Simulation summary

Formula; Symmetry; System; Functional; Cleaving energy [J m-2]
alpha-tin(II) oxide; P4/nmm; sheet, 2 layers thick; DFT-LDA; 0.58
ordered W0.5Mo0.5Te2; Pmn21; sheet, 2 layers thick; PBE+D3(BJ); 0.58